Calculated properties

Compound, Space group, System, Functional, Remark, Computed band gap [eV], measured
BaNd2ZnS5, I4/mcm, -, HSE06 hybrid DFT, 4f levels left out, 2.07, -
Ru4OsIr3, Cmmm, -, DFT (PBE), -, 0.00, -
CuAlSiSe4, I-4, -, HSE06 hybrid DFT, -, 2.14, -
Li6TiO5, I4mm, -, r2SCAN meta-GGA, -, 3.70, -
ScCmO3, Pnma, -, r2SCAN meta-GGA, -, 3.95, -
SrCo2PtO6, P312, -, r2SCAN+U, -, 2.67, -
PbCl2 (lead(II) chloride), P-62m, -, HSE06 hybrid DFT, -, 3.78, "PbCl2 (orthorhombic, Pnma): band gap 4.88 eV (298 K)"
Rb2KInCl6, Fm-3m, -, HSE06 hybrid DFT, -, 5.22, -
CsTl4Br3Cl2, R-3m, -, HSE06 hybrid DFT, -, 3.24, -
Ba2LaNiO5, Ima2, -, r2SCAN meta-GGA, -, 1.18, -
Li5NiSb2, Pmmn, -, r2SCAN meta-GGA, -, 0.00, -
KSrNbO4, P-1, -, HSE06 hybrid DFT, -, 5.88, -
LiCuS, P4/nmm, -, r2SCAN+rVV10, -, 1.48, "LiCuS (phase not stated): optical gap 2.5 eV (assuming forbidden direct transition, sputtered film, optical transmission and reflection)"
B4AsP3, P3m1, -, r2SCAN meta-GGA, -, 1.35, -
SrCdSbH, P4/nmm, -, DD-r2SCANH with spin-orbit coupling, -, 1.03, -
MnCrS2, Pmma, -, r2SCAN meta-GGA, -, 0.21, -
Ni4H, P-43m, -, r2SCAN meta-GGA, -, 0.00, -
GdNiSi, P-6m2, -, DFT (PBE), -, 0.00, -
Tl2BiF5, P2_1/m, -, HSE06 hybrid DFT, -, 4.48, -
Mn4FePd3, I4/mmm, -, r2SCAN meta-GGA, -, 0.00, -
perovskite potassium magnesium hydride, -, -, DD-RSH-CAM, -, 4.95, -
CdSiP2, I-42d, start: r²SCAN, GW (G0W0 from r2SCAN), -, 2.17, band gap 2.3 eV (chalcopyrite)
BaAgTeF, P4/nmm, -, r2SCAN+rVV10, -, 2.09, -
RbOH·H2O, Cmc21, -, HSE06 hybrid DFT, -, 6.07, -
In3SbSeS2, P3m1, -, HSE06 hybrid DFT, -, 0.20, -
Cs2KInP2, Ibam, -, r2SCAN meta-GGA, -, 1.38, -
Ba3AlS4I, Ima2, -, HSE06 hybrid DFT, -, 3.32, -
KTaS3, Cc, -, r2SCAN+rVV10, -, 1.31, -
K3Ni2F8, Pmma, -, HSE06 hybrid DFT, -, 2.58, -
LuAlF6, Fm-3m, -, PBE0, -, 10.25, -
Tl2O (thallous oxide), R-3m, -, HSE06 hybrid DFT, -, 1.00, -
RbAuF2, I4/mcm, -, DD-r2SCANH with spin-orbit coupling, -, 4.56, -